First-principles data

Ba2Ag2Te3 (C2/m, No. 12) by r2SCAN+rVV10 -> modulus of rigidity 17.4 GPa, Young's modulus 45.3 GPa, transverse contraction ratio 0.30, density 6.27 g cm⁻³, K 37.8 GPa, universal anisotropic index 0.37
ZrTa5Nb4 (P4/mmm, No. 123) by r2SCAN -> modulus of rigidity 48.5 GPa, Young's modulus 133 GPa, transverse contraction ratio 0.37, density 12.2 g cm⁻³, K 172 GPa, universal anisotropic index 0.14